{"compound": "IrZr–a-ZrO2 interface", "method": "r²SCAN", "remark": "a learned potential made the glass", "separated-electrode WF [eV]": 3.519, "work of separation with slabs frozen at the interface geometry [J m⁻²]": 3.719}
{"compound": "film of orthorhombic CsS(011) on cubic MgAl2O4(110)", "method": "r2SCAN+rVV10", "work of interfacial separation [J m⁻²]": 0.54, "smallest cross-interface atomic separation [Å]": 2.44, "interface dipole [eV]": -1.33}
{"compound": "Ba(110) deposited on YB-ended YB2(11−21)", "method": "r2SCAN+rVV10", "work of separation (WoS) [J m⁻²]": 1.74, "work of adhesion (capped at twice the metal surface energy) [J m⁻²]": 0.80, "θ_c [deg]": 0, "metal–substrate distance [Å]": 2.06}
{"compound": "film of cubic TaIr3(100) on cubic NaCl(100)", "method": "r2SCAN+rVV10", "remark": "this method failed a lab check: work of separation", "work of interfacial separation [J m⁻²]": 0.98}
{"compound": "film of hexagonal Hf(0001) on cubic ThP(100)", "method": "r2SCAN+rVV10", "work of interfacial separation [J m⁻²]": 2.41, "smallest cross-interface atomic separation [Å]": 2.62, "contact potential [eV]": 1.78}
{"compound": "film of hexagonal TaSi2(10-10) on orthorhombic Zr3AlN(010)", "method": "r2SCAN+rVV10", "work of interfacial separation [J m⁻²]": 4.11, "smallest cross-interface atomic separation [Å]": 2.61, "contact potential [eV]": 0.59}
{"compound": "film of cubic ZrN(100) on orthorhombic SrSi6N8(100)", "method": "r2SCAN+rVV10", "remark": "this method failed a lab check: work of separation", "work of interfacial separation [J m⁻²]": 2.49}
{"compound": "rhombohedral InSe(0001) on a tetragonal AlGaAs2(100) [zincblende (110)] substrate", "method": "r2SCAN+rVV10 with HSE06 band edges", "valence band offset ΔE_v (positive if lower in AlGaAs2) [eV]": -0.25, "conduction band offset ΔE_c (positive if lower in AlGaAs2) [eV]": -0.87}
{"compound": "P-6m2 TaN(10-11) on P21/m Y2S3(10-1)", "method": "r2SCAN+rVV10 with HSE06 band edges", "remark": "this method failed a lab check: a barrier's change between two metals on one substrate", "n-type barrier height [eV]": 0.03, "p-type barrier height [eV]": 2.31}
{"compound": "film of tetragonal Bi2OS2(001) on monoclinic Y2Si2O7(110)", "method": "r2SCAN+rVV10", "work of interfacial separation [J m⁻²]": 0.56, "smallest cross-interface atomic separation [Å]": 2.71, "interface dipole [eV]": 0.03}
{"compound": "amorphous Tm0.7Al0.3O0.91N0.39 on GaN", "method": "r2SCAN with hybrid band edges", "remark": "a learned potential made the glass; 4f levels left out", "valence band offset ΔE_v (positive if lower in Tm0.7Al0.3O0.91N0.39) [eV]": -0.164}
{"compound": "orthorhombic Pb2OClF(010) on an orthorhombic BiInO3(110) substrate", "method": "r2SCAN+rVV10 with HSE06 band edges", "valence band offset ΔE_v (positive if lower in BiInO3) [eV]": -0.25}
{"compound": "rhombohedral Ba3W2O9(01-12) on an orthorhombic Sr2GeSe4(010) substrate", "method": "r2SCAN+rVV10 with HSE06 band edges", "valence band offset ΔE_v (positive if lower in Sr2GeSe4) [eV]": -2.55, "conduction band offset ΔE_c (positive if lower in Sr2GeSe4) [eV]": -0.26}
{"compound": "Rh(111) deposited on LaAlO3(11−20)", "method": "r2SCAN+rVV10 with HSE06 band edges", "n-type barrier height [eV]": 2.09}
{"compound": "film of orthorhombic ZrO2(100) on monoclinic HfSe3(001)", "method": "r2SCAN+rVV10", "work of interfacial separation [J m⁻²]": 0.36, "smallest cross-interface atomic separation [Å]": 3.08, "interface dipole [eV]": 0.76}
{"compound": "SiGe(001) with a PtIn2 overlayer", "method": "r2SCAN with HSE06 band edges", "remark": "this method failed its lab check", "n-type barrier height [eV]": 0.83, "p-type barrier height [eV]": 0.21}
{"compound": "Rh(111) on BaWO4(101) (scheelite structure)", "method": "r2SCAN+rVV10", "remark": "this method failed a lab check: a work of adhesion's change between two substrates", "work of separation (WoS) [J m⁻²]": 0.71, "work of adhesion (capped at twice the metal surface energy) [J m⁻²]": 0.71, "θ_c [deg]": 137}
{"compound": "Sr0.5Pb0.5Zr0.5Sn0.5O3/SrZrO3 heterojunction (substrate: PrScO3(001))", "method": "a dielectric-dependent hybrid + spin-orbit coupling", "remark": "this method failed a lab check: barrier for electrons", "conduction band offset ΔE_c (positive if lower in Sr0.5Pb0.5Zr0.5Sn0.5O3) [eV]": 0.395}
{"compound": "crystalline Al3Hf–a-Al2O3 interface, with 2 interfacial O atoms per nm²", "method": "r²SCAN", "remark": "a learned potential made the glass", "separated-electrode WF [eV]": 4.101, "work of separation with slabs frozen at the interface geometry [J m⁻²]": 2.487}
{"compound": "AlN(0001) with a BeCu overlayer", "method": "r2SCAN with HSE06 band edges", "remark": "this method failed its lab check", "n-type barrier height [eV]": 2.73, "p-type barrier height [eV]": 2.88}
{"compound": "amorphous Al0.9Ga0.1O1.5 on InAlAs2", "method": "r2SCAN with hybrid band edges", "remark": "a learned potential made the glass; this method failed its lab check", "conduction band offset ΔE_c (positive if lower in InAlAs2) [eV]": 1.444, "valence band offset ΔE_v (positive if lower in Al0.9Ga0.1O1.5) [eV]": 3.992}
{"compound": "amorphous Y0.7Ti0.3O1.41N0.16 on GaN", "method": "dielectric-dependent PBE0", "remark": "a learned potential made the glass", "theoretical E_g,ins [eV]": 4.857}
{"compound": "film of monoclinic CuAl(001) on cubic TaN(100)", "method": "r2SCAN+rVV10", "work of interfacial separation [J m⁻²]": 1.95, "smallest cross-interface atomic separation [Å]": 2.00, "contact potential [eV]": 0.98}
{"compound": "Zn0.75Mg0.25Se0.1875Te0.8125/In0.0625Ga0.9375P0.1875Sb0.8125 heterojunction (substrate: InAs(110))", "method": "HSE06 + spin-orbit coupling", "valence band offset ΔE_v (positive if lower in In0.0625Ga0.9375P0.1875Sb0.8125) [eV]": -0.993, "theoretical bandgap of Zn0.75Mg0.25Se0.1875Te0.8125 [eV]": 2.015, "theoretical bandgap of In0.0625Ga0.9375P0.1875Sb0.8125 [eV]": 0.418}
{"compound": "Zr2Si on SiGe(110)", "method": "r²SCAN", "interface energy [J m⁻²]": 0.76}
{"compound": "film of cubic HfO2(111) (distorted by relaxation) on hexagonal Ru(0001)", "method": "r2SCAN+rVV10", "remark": "this method missed its lab check", "out-of-plane optical permittivity ε_∞,⊥ of the film": 4.82}
{"compound": "cubic HfB12(100)/orthorhombic AlGaN2(100) [wurtzite (11-20)] Schottky contact", "method": "r2SCAN+rVV10 with HSE06 band edges", "remark": "this method failed a lab check: a barrier's change between two metals on one substrate", "n-type barrier height [eV]": 1.94, "p-type barrier height [eV]": 2.45}
{"compound": "film of tetragonal SnO(001) on cubic ScNiSb(100)", "method": "r2SCAN+rVV10", "work of interfacial separation [J m⁻²]": 0.95, "smallest cross-interface atomic separation [Å]": 2.52, "interface dipole [eV]": 0.01}
{"compound": "film of tetragonal AlInP2(100) [zincblende (110)] on tetragonal InGaP2(112) [zincblende (110)], lattice match 3", "method": "r2SCAN+rVV10", "work of separation (WoS) [J m⁻²]": 2.05, "min. cross-interface atomic distance [Å]": 2.37, "interface dipole [eV]": 0.10}
{"compound": "c-BN(110) with a Nb overlayer", "method": "r²SCAN", "interface energy [J m⁻²]": 2.80}
{"compound": "film of cubic VN(100) on cubic Ir(100)", "method": "r2SCAN+rVV10", "work of interfacial separation [J m⁻²]": 3.74, "smallest cross-interface atomic separation [Å]": 2.05, "contact potential [eV]": -2.13}
{"compound": "film of cubic Pt(100) on orthorhombic Cs2P3(111)", "method": "r2SCAN+rVV10", "smallest cross-interface atomic separation [Å]": 2.22, "interface dipole [eV]": 4.22}